Simulation summary

formula  symmetry  case  functional  remark  result
Al2Ga2NSb3  C2  -  r²SCAN  doubtful: the gap is so narrow that the bands may be inverted  directionally averaged hole effective mass (harmonic mean) 0.685 mₑ
Fe-Co compound FeCo3  P4/mmm  -  GGA-PBEsol  -  E_f 0.04 eV atom⁻¹
Pd-Ag-Sn compound PdAgSn6  R-3  -  MACE-MPA-0 (machine-learned potential)  -  elastic tensor component C44 5.37 GPa; Poisson's ratio νH in the Hill approximation 0.442; polycrystalline P-wave velocity 2.682 km s⁻¹; polycrystalline shear wave velocity 0.866 km s⁻¹; θD from elastic constants 99.82 K
K2TeBrCl5  I4mm  -2.4% [100] uniaxial strain  B3PW91  -  computed energy band gap 3.45 eV
rhodium cobalt silicide Rh2CoSi  I4/mmm  -  MVS  -  DOS near EF (about ±0.2 eV) 0.856 states/eV per atom; avg. Fermi velocity vF 2.929 10⁵ m/s; spin polarisation in the vicinity of the Fermi level -66.01 %; largest on-site spin moment 2.036 μ_B
Ga2TeSe2  P1  -2.4% biaxial strain parallel to (001)  SevenNet-l3i5+D3(BJ) (machine-learned potential)  -  strain energy Es 7.973 meV/atom; mean in-plane normal stress in the tension-positive convention -2.090 GPa
Mg2Pt9Ir  P4/mmm  -  PET-OMat-S (machine-learned potential)  -  elastic tensor component C44 91.62 GPa; Poisson's ratio νH in the Hill approximation 0.333; polycrystalline P-wave velocity 4.123 km s⁻¹; polycrystalline shear wave velocity 2.064 km s⁻¹; θD from elastic constants 276.8 K
barium uranium manganese sulfide Ba2UMnS6  Fm-3m  uniaxial ε_[110] = +1.5%, ε⊥ = 0  GGA-PBEsol  -  average nearest-neighbour interatomic distance 2.637 Å; minimum distance from U to its nearest neighbors 2.518 Å; distance from uranium to the furthest atom in its first coordination sphere 2.528 Å
CH3Cl  P21/c  at 2 GPa  rVV10  -  distance from chlorine to the furthest atom in its first coordination sphere 1.806 Å; volume strain εV -15.16 %
CO2  P42/mnm  -  AFQMC  -  crystal binding energy relative to isolated atoms 5.694 eV atom⁻¹
Fe-Co-Ni compound Fe3Co2Ni7  C2  -1% biaxial strain parallel to (001)  PET-OMat-S (machine-learned potential)  -  volume per atom 10.8 A^3/atom
cesium rubidium chromium fluoride Cs2RbCrF6  Fm-3m  -  PBEsol+DMFT  -  long-time d-shell moment in the paramagnet (maximum over sites) 2.926 μ_B; maximum short-time (τ = 0) d-shell moment 3.010 μ_B